DFT-PBEsol gives zinc- and zirconium-codoped wurtzite AlN, with 16.7% and 16.7% of cation sites occupied, respectively ((0001) film, -2% biaxial strain, one Al32Zn8Zr8N48 SQS) (remark: the same calculation in r2SCAN+rVV10 missed its lab check) an ion-clamped dielectric constant perpendicular to c of 5.75 and an εzz^∞ (z ∥ c) of 6.00.

DFT-r2SCAN gives beryllium- and tin-codoped wurtzite GaN, with 8.33% and 8.33% of cation sites occupied, respectively (fully relaxed Ga40Be4Sn4N48 supercell, one special quasi-random structure) (remark: the same calculation in r2SCAN+rVV10 missed its lab check) an ion-clamped dielectric constant perpendicular to c of 5.55 and an εzz^∞ (z ∥ c) of 5.78.

DFT (LDA) predicts that calcium- and silicon-codoped wurtzite Al0.75Sc0.25N, with 2.08% and 2.08% of cation sites occupied, respectively (fully relaxed Al34Sc12SiCaN48 supercell, one special quasi-random structure) (remark: the same calculation in r2SCAN+rVV10 missed its lab check) has an ion-clamped dielectric constant perpendicular to c of 5.18 and an εzz^∞ (z ∥ c) of 5.43.

r2SCAN+rVV10 gives wurtzite GaN with Sr on 4.17% of the cation sites and Si on 4.17% of the cation sites (stress-free, one quasi-random Ga44Sr2Si2N48 cell) (remark: this method missed its lab check) an ion-clamped dielectric constant perpendicular to c of 5.44 and an εzz^∞ (z ∥ c) of 5.59.

DFT-PBEsol gives wurtzite AlN with B on 16.7% of the cation sites, with the dopants confined to every second basal plane (stress-free, Al40B8N48 cell) (remark: the same calculation in r2SCAN+rVV10 missed its lab check) an ion-clamped dielectric constant perpendicular to c of 4.73 and an εzz^∞ (z ∥ c) of 4.88.

DFT-PBEsol gives wurtzite GaN doped with 16.7% B on the cation sites ((0001) film, +2% biaxial strain, one Ga40B8N48 SQS) (remark: the same calculation in r2SCAN+rVV10 missed its lab check) an ion-clamped dielectric constant perpendicular to c of 6.00 and an εzz^∞ (z ∥ c) of 5.98.

DFT (LDA) predicts that wurtzite AlN doped with 8.33% B on the cation sites ((0001) film, 0% biaxial strain, one Al44B4N48 SQS) (remark: the same calculation in r2SCAN+rVV10 missed its lab check) has an ion-clamped dielectric constant perpendicular to c of 4.53 and an εzz^∞ (z ∥ c) of 4.74.

DFT (LDA) gives wurtzite AlN with B on 8.33% of the cation sites and Y on 8.33% of the cation sites (stress-free, one quasi-random Al40B4Y4N48 cell) (remark: the same calculation in r2SCAN+rVV10 missed its lab check) an ion-clamped dielectric constant perpendicular to c of 4.93 and an εzz^∞ (z ∥ c) of 5.05.

r2SCAN+rVV10 predicts that zinc- and silicon-codoped wurtzite AlN, with 16.7% and 16.7% of cation sites occupied, respectively ((0001) film, -3% biaxial strain, one Al32Zn8Si8N48 SQS) (remark: this method missed its lab check) has an ion-clamped dielectric constant perpendicular to c of 4.41 and an εzz^∞ (z ∥ c) of 4.70.

DFT (LDA) predicts that wurtzite AlN with Zn on 8.33% of the cation sites and Zr on 8.33% of the cation sites ((0001) film at +3% biaxial strain, one quasi-random Al40Zn4Zr4N48 cell) (remark: the same calculation in r2SCAN+rVV10 missed its lab check) has an ion-clamped dielectric constant perpendicular to c of 5.11 and an εzz^∞ (z ∥ c) of 5.41.

DFT-HSE06 gives magnesium- and vanadium-codoped wurtzite AlN, with 8.33% and 4.17% of cation sites occupied, respectively (fully relaxed Al42Mg4V2N48 supercell, one special quasi-random structure) (remark: the same calculation in r2SCAN+rVV10 missed its lab check) an ion-clamped dielectric constant perpendicular to c of 4.37 and an εzz^∞ (z ∥ c) of 4.56.

DFT (LDA) gives wurtzite Al0.75Sc0.25N doped with 8.33% Y on the cation sites ((0001) film, -3% biaxial strain, one Al32Sc12Y4N48 SQS) (remark: the same calculation in r2SCAN+rVV10 missed its lab check) an ion-clamped dielectric constant perpendicular to c of 5.45 and an εzz^∞ (z ∥ c) of 5.63.

DFT-r2SCAN predicts that wurtzite Al0.75Sc0.25N doped with 8.33% La on the cation sites ((0001) film, +1% biaxial strain, one Al32Sc12La4N48 SQS) (remark: the same calculation in r2SCAN+rVV10 missed its lab check) has an ion-clamped dielectric constant perpendicular to c of 5.26 and an εzz^∞ (z ∥ c) of 5.41.

DFT-HSE06 gives magnesium- and tantalum-codoped wurtzite GaN, with 25% and 12.5% of cation sites occupied, respectively (fully relaxed Ga30Mg12Ta6N48 supercell, one special quasi-random structure) (remark: the same calculation in r2SCAN+rVV10 missed its lab check) an ion-clamped dielectric constant perpendicular to c of 5.19 and an εzz^∞ (z ∥ c) of 5.36.

DFT-r2SCAN gives beryllium- and zirconium-codoped wurtzite AlN, with 16.7% and 16.7% of cation sites occupied, respectively (fully relaxed Al32Be8Zr8N48 supercell, one special quasi-random structure) (remark: the same calculation in r2SCAN+rVV10 missed its lab check) an ion-clamped dielectric constant perpendicular to c of 5.04 and an εzz^∞ (z ∥ c) of 5.23.

r2SCAN+rVV10 predicts that wurtzite Al0.67Sc0.33N with La on 16.7% of the cation sites ((0001) film at +2% biaxial strain, one quasi-random Al24Sc16La8N48 cell) (remark: this method missed its lab check) has an ion-clamped dielectric constant perpendicular to c of 5.84 and an εzz^∞ (z ∥ c) of 5.99.